Formula  Space group  Theory  Mean atomic volume [Å³/atom]
Hf4Sc2BaSe12  P-31m, No. 162  r2SCAN+rVV10  27.6